According to OFR2, Al$_5$NiIrRu$_3$ (No. 99) has a volume of 12.9 Å³/atom.